First-principles data

| Formula | Symmetry | Case | Functional | Remark | Result |
|---|---|---|---|---|---|
| cubic Y2O3 | Ia-3, cubic | aluminum atom occupying an yttrium lattice site complexed with a missing oxygen atom, charge -1, spin 1/2, on the Y site with 6 O at a mean 2.28 Å, about C1 symmetry, nucleus: O with 1 Al at 1.80 Å and 3 Y at 2.30 to 2.39 Å, 4.39 Å from the atom with the most spin | r²SCAN on HSE06 geometries | - | site spin magnetisation (Voronoi-cell integration) 0.026 electrons |
| V_O near the orthorhombic HfO2(100)/amorphous Al2O3 interface | - | 1.9 Å into the amorphous Al2O3 from interface 2, at a site bonded to 3 Al, Fermi level at the VBM of orthorhombic HfO2, against O2 molecules | HISS | one site in one model; not converged with the cell's size; not checked against measurements | defect formation energy E_f for q = +1 3.13 eV; defect formation energy E_f for q = 0 6.86 eV |